DFT results

CuBiO3, (001) thin film, about 13 Å thick (on the ordered crystal's own axes), with As for the outermost Bi
functional: HSEsol+SOC
VBM depth below vacuum: 7.14 eV

SrAsH(110) surface (No. 11), 15.8 Å film
functional: HSE06
VBM depth below vacuum: 3.98 eV